First-principles data

At the r2SCAN with semicore states level, an O atom (bonded to 1 In, 1 Ga and 1 Zn at 1.84 to 2.13 Å) in a-InGaZnO4 obtained at a quenching rate of 3 K ps⁻¹ (defect-free, quenched sample 4) (remark: such values missed their lab check; a learned potential made the glass; the sign means little, as η is near 1) shows a quadrupole coupling C_Q of ¹⁷O of -4.37 MHz.